Calculated properties

We ran transition-state theory on optB88-vdW//r²SCAN+rVV10 on the reaction C2H5* + H2O → C2H6O + H* at a full inhibitor layer of iodoethane (bound by EtI → C2H5* + I*; 1.7 per nm²) on amorphous HfO2 with 6.7 OH/nm² (in-plane cell area 1.19 nm², pressure of the gas 10 Pa) (remark: r2SCAN+rVV10 missed its lab check on layers' densities and losses; one patch of a glass that a learned potential made) and found that its Arrhenius activation energy of the reaction from the adsorbed state at 250 °C is 1.73 eV, its log10 of the rate constant from the adsorbed state in s⁻¹ at 250 °C is -4.2, its log10 of the backward rate constant (s⁻¹) at 250 °C is -3.7 and its log10 of the reaction probability at 250 °C is -14.4.
We ran transition-state theory on r²SCAN+rVV10 on the reaction Ru(acac)3 → Ru(acac)2* + acac* (Ru(acac)3 = tris(acetylacetonato)ruthenium) on bare Cu(111) slab (in-plane cell area 1.48 nm², pressure of the gas 10 Pa) (remark: this method missed its lab check on sticking probabilities; a lower, reacted state exists; the saddle may be that of another motion) and found that its Arrhenius activation energy of the reaction from the adsorbed state at 250 °C is 0.41 eV, its log10 of the frequency factor for reaction of the adsorbed molecule in s⁻¹ at 250 °C is 12.6, its log10 of the rate constant from the adsorbed state in s⁻¹ at 250 °C is 8.7, its log10 of the backward rate constant (s⁻¹) at 250 °C is 2.2 and its log10 of the site-normalized forward reaction rate in s⁻¹ at 250 °C, treating the reaction as irreversible is 2.9.
When the reaction MoCl5 → MoCl4* + Cl* at a full inhibitor layer of pentanenitrile (bound by BuCN → C5H8N* + ½ H2; 2.8 per nm²), less one molecule per cell, on clean TiN(100) (in-plane cell area 1.78 nm², pressure of the gas 10 Pa) is calculated with transition-state theory on rev-vdW-DF2//r²SCAN+rVV10 (remark: not checked against measurements; an unconfirmed saddle; its electronic state is in doubt; with estimated vibrations), the Arrhenius activation energy of the reaction from the adsorbed state at 400 °C is 0.50 eV, the log10 of the rate constant from the adsorbed state in s⁻¹ at 400 °C is 9.4, the log10 of the backward rate constant (s⁻¹) at 400 °C is 8.2 and the log10 of the site-normalized forward reaction rate in s⁻¹ at 400 °C, treating the reaction as irreversible is 4.1.
We ran transition-state theory on r²SCAN+rVV10 on the reaction O-H* + TiI4 → O-TiI3* + HI at a full inhibitor layer of (dimethylamino)trimethylsilane (bound by SiMe3(NMe2) + H* → SiC3H9* + C2H7N; 0.7 per nm²) on methylated amorphous SiO2 (a model of SiOCH), with 2.8 Si-CH3 and 1.4 OH per nm² (1.45 nm² cell, gas at 10 Pa) (remark: not checked against measurements; one patch of a glass that a learned potential made; the slab may have a lower form; with estimated vibrations) and found that its Arrhenius activation energy of the reaction from the adsorbed state at 400 °C is 0.95 eV, its log10 of the frequency factor for reaction of the adsorbed molecule in s⁻¹ at 400 °C is 13.3, its log10 of the rate constant from the adsorbed state in s⁻¹ at 400 °C is 6.2, its log10 of the backward rate constant (s⁻¹) at 400 °C is 9.0, its −k_B d ln k_des/d(1/T) of the gaseous product at 400 °C is 0.25 eV and its log10 of the prefactor of desorption of the gaseous product in s⁻¹ at 400 °C is 14.1.
When the reaction Ru(acac)2(CO)2 → Ru(acac)2(CO)* + CO* (Ru(acac)2(CO)2 = bis(acetylacetonato)dicarbonylruthenium) at a full inhibitor layer of bis(dimethylamino)dimethylsilane (bound by SiMe2(NMe2)2 → SiC6H17N2* + ½ H2; 1.9 per nm²) on bare Ru(0001) slab (in-plane cell area 1.57 nm², pressure of the gas 10 Pa) is calculated with transition-state theory on r²SCAN+rVV10 (remark: not checked against measurements; from a constrained structure, not a true saddle; the inhibitors move aside, over an unknown barrier; the top may be a constrained point on the way into the layer; the top may be too high; with estimated vibrations), the Arrhenius activation energy of the reaction from the adsorbed state at 250 °C is 1.51 eV, the log10 of the frequency factor for reaction of the adsorbed molecule in s⁻¹ at 250 °C is 11.8, the log10 of the rate constant from the adsorbed state in s⁻¹ at 250 °C is -2.7, the log10 of the backward rate constant (s⁻¹) at 250 °C is -2.9 and the log10 of the reaction probability at 250 °C is -15.1.
When the reaction [C6H6N]* + TaCl5 → Cl* + [C6H6N]TaCl4* at a full inhibitor layer of aniline (bound by aniline → C6H6N* + ½ H2; 2.7 per nm²) on bare W(110) slab (in-plane cell area 1.48 nm², pressure of the gas 10 Pa) is calculated with transition-state theory on optB88-vdW//r²SCAN+rVV10 (remark: not checked against measurements; an unconfirmed saddle; with estimated vibrations), the Arrhenius activation energy of the reaction from the adsorbed state at 400 °C is 0.32 eV, the log10 of the rate constant from the adsorbed state in s⁻¹ at 400 °C is 10.8, the log10 of the backward rate constant (s⁻¹) at 400 °C is 11.2 and the log10 of the site-normalized forward reaction rate in s⁻¹ at 400 °C, treating the reaction as irreversible is 4.0.